First-principles data

potassium hypophosphite (C2/c); r²SCAN; electrons per atom (filled shells, K 3p): 6.0; band centre from the valence band top (filled shells, K 3p): -10.91 eV; electrons per atom (filled shells, H 1s): 1.1; band centre from the valence band top (filled shells, H 1s): -3.84 eV; electrons per atom (filled shells, P 3p): 1.9; band centre from the valence band top (filled shells, P 3p): -4.75 eV
SrCaNiF6 (P-31c); r²SCAN+U; electrons per atom (filled shells, Ni 3d): 8.1; band centre from the valence band top (filled shells, Ni 3d): -1.35 eV; electrons per atom (filled shells, F 2p): 5.8; band centre from the valence band top (filled shells, F 2p): -2.41 eV
ZrAu8 (I4/mmm); r²SCAN; electrons per atom (filled shells, Zr 4d): 3.0; band centre from the Fermi level (filled shells, Zr 4d): -3.44 eV; electrons per atom (filled shells, Au 5d): 9.7; band centre from the Fermi level (filled shells, Au 5d): -4.57 eV
Au3BrCs6I2 (C2/m); r²SCAN+rVV10; electrons per atom (filled shells, Br 4p): 5.8; band centre from the valence band top (filled shells, Br 4p): -1.29 eV
Sr2CaAu6 (P6/mmm); r²SCAN; electrons per atom (filled shells, Au 5d): 9.8; band centre from the Fermi level (filled shells, Au 5d): -4.43 eV
BrMgS2Sb (C2/m); r²SCAN+rVV10; electrons per atom (filled shells, Sb 5s): 1.9; band centre from the valence band top (filled shells, Sb 5s): -7.79 eV; electrons per atom (filled shells, Sb 5p): 2.3; electrons per atom (filled shells, S 3p): 4.8; band centre from the valence band top (filled shells, S 3p): -2.47 eV; electrons per atom (filled shells, Br 4p): 5.7
CoPd2Sn6 (P2_1/c); r²SCAN; electrons per atom (filled shells, Co 3d): 8.0; band centre from the Fermi level (filled shells, Co 3d): -1.81 eV; electrons per atom (filled shells, Pd 4d): 9.3; band centre from the Fermi level (filled shells, Pd 4d): -3.56 eV; electrons per atom (filled shells, Sn 5s): 1.5; band centre from the Fermi level (filled shells, Sn 5s): -7.14 eV
Ca3In2Sn (Cmmm); r²SCAN; electrons per atom (filled shells, In 5s): 1.6; band centre from the Fermi level (filled shells, In 5s): -5.38 eV; electrons per atom (filled shells, In 5p): 2.7; band centre from the Fermi level (filled shells, In 5p): -1.78 eV; electrons per atom (filled shells, Sn 5s): 1.7; band centre from the Fermi level (filled shells, Sn 5s): -7.19 eV
Rb2CuPdF6 (I4/mmm); r²SCAN+U; electrons per atom (filled shells, F 2p): 5.7; band centre from the valence band top (filled shells, F 2p): -3.67 eV
SrEu2SbI3 (P4/mmm); r²SCAN+rVV10; electrons per atom (filled shells, Eu 5d): 1.4; electrons per atom (filled shells, Eu 4f): 7.0; band centre from the Fermi level (filled shells, Eu 4f): -0.36 eV; electrons per atom (filled shells, Sb 5s): 1.6; band centre from the Fermi level (filled shells, Sb 5s): -8.85 eV; electrons per atom (filled shells, Sb 5p): 4.3
CuIn2MgTe4 (I-42m); r²SCAN+rVV10; electrons per atom (filled shells, Cu 3d): 9.8; band centre from the Fermi level (filled shells, Cu 3d): -3.16 eV; electrons per atom (filled shells, In 5s): 1.3; band centre from the Fermi level (filled shells, In 5s): -6.37 eV; electrons per atom (filled shells, In 5p): 1.6; electrons per atom (filled shells, Te 5s): 1.8
BaCu3F12Na4 (Im-3); r²SCAN+U; electrons per atom (filled shells, Ba 5p): 5.9; band centre from the valence band top (filled shells, Ba 5p): -9.79 eV; electrons per atom (filled shells, Cu 3d): 9.1; band centre from the valence band top (filled shells, Cu 3d): -2.37 eV; electrons per atom (filled shells, F 2p): 5.8; band centre from the valence band top (filled shells, F 2p): -2.04 eV
RhCu2Zn4 (Cmmm); r²SCAN; electrons per atom (filled shells, Rh 4d): 8.9; band centre from the Fermi level (filled shells, Rh 4d): -2.41 eV; electrons per atom (filled shells, Cu 3d): 9.8; band centre from the Fermi level (filled shells, Cu 3d): -3.32 eV; electrons per atom (filled shells, Zn 3d): 10; band centre from the Fermi level (filled shells, Zn 3d): -7.41 eV
Bi3LaTe6 (P2_1/m); r²SCAN+rVV10; electrons per atom (filled shells, Te 5s): 1.8; band centre from the valence band top (filled shells, Te 5s): -10.70 eV; electrons per atom (filled shells, Te 5p): 4.4; band centre from the valence band top (filled shells, Te 5p): -2.24 eV
BaGaIn2 (Amm2); r²SCAN; electrons per atom (filled shells, Ba 5p): 5.9; band centre from the Fermi level (filled shells, Ba 5p): -13.98 eV; electrons per atom (filled shells, In 5s): 1.3; band centre from the Fermi level (filled shells, In 5s): -5.44 eV; electrons per atom (filled shells, In 5p): 2.2; band centre from the Fermi level (filled shells, In 5p): -2.73 eV
BaF6Tc (R-3); r²SCAN; electrons per atom (filled shells, Ba 5p): 6.0; band centre from the valence band top (filled shells, Ba 5p): -10.78 eV; electrons per atom (filled shells, Tc 4d): 4.5; band centre from the valence band top (filled shells, Tc 4d): -3.24 eV; electrons per atom (filled shells, F 2p): 5.6; band centre from the valence band top (filled shells, F 2p): -4.01 eV
YMnAl2 (Cmcm); r²SCAN; electrons per atom (filled shells, Y 4d): 2.2; band centre from the Fermi level (filled shells, Y 4d): -1.89 eV; electrons per atom (filled shells, Mn 3d): 5.6; band centre from the Fermi level (filled shells, Mn 3d): -2.85 eV; electrons per atom (filled shells, Al 3p): 2.4; band centre from the Fermi level (filled shells, Al 3p): -2.45 eV
Ba2BiS5Sn (Cmc2_1); r²SCAN+rVV10; electrons per atom (filled shells, Ba 5p): 6.0; band centre from the Fermi level (filled shells, Ba 5p): -13.79 eV; electrons per atom (filled shells, Bi 6s): 1.9; band centre from the Fermi level (filled shells, Bi 6s): -11.48 eV; electrons per atom (filled shells, Bi 6p): 2.2; electrons per atom (filled shells, Sn 5s): 1.5
C8H8N8O7 (P-1); r²SCAN+rVV10; electrons per atom (filled shells, C 2p): 2.5; band centre from the valence band top (filled shells, C 2p): -5.22 eV; electrons per atom (filled shells, H 1s): 0.6; band centre from the valence band top (filled shells, H 1s): -6.37 eV; electrons per atom (filled shells, O 2p): 4.4; band centre from the valence band top (filled shells, O 2p): -3.35 eV
C12H44Cl12In2N6O4 (P-1); r²SCAN+rVV10; electrons per atom (filled shells, N 2p): 3.6; band centre from the valence band top (filled shells, N 2p): -6.95 eV; electrons per atom (filled shells, H 1s): 0.6; band centre from the valence band top (filled shells, H 1s): -5.44 eV; electrons per atom (filled shells, In 5s): 0.8; band centre from the valence band top (filled shells, In 5s): -5.79 eV
GaInS2Te2Zn (C2); r²SCAN+rVV10; electrons per atom (filled shells, Zn 3d): 10; band centre from the valence band top (filled shells, Zn 3d): -6.83 eV; electrons per atom (filled shells, In 5s): 1.0; band centre from the valence band top (filled shells, In 5s): -6.23 eV; electrons per atom (filled shells, In 5p): 1.6; electrons per atom (filled shells, Ga 4s): 1.0
Dy2ZnS4 (Pnma); r²SCAN; electrons per atom (filled shells, Dy 5d): 1.7; electrons per atom (filled shells, Zn 3d): 10; band centre from the valence band top (filled shells, Zn 3d): -5.92 eV; electrons per atom (filled shells, S 3p): 4.9; band centre from the valence band top (filled shells, S 3p): -1.82 eV
PbMnIrO6 (P-31c); r²SCAN+U; electrons per atom (filled shells, Ir 5d): 6.1; band centre from the valence band top (filled shells, Ir 5d): -5.30 eV; electrons per atom (filled shells, O 2p): 4.8; band centre from the valence band top (filled shells, O 2p): -4.01 eV
Pd2AgGa2 (P4/mbm); r²SCAN; electrons per atom (filled shells, Pd 4d): 9.3; band centre from the Fermi level (filled shells, Pd 4d): -3.59 eV; electrons per atom (filled shells, Ag 4d): 9.8; band centre from the Fermi level (filled shells, Ag 4d): -4.97 eV; electrons per atom (filled shells, Ga 4s): 1.1; band centre from the Fermi level (filled shells, Ga 4s): -7.46 eV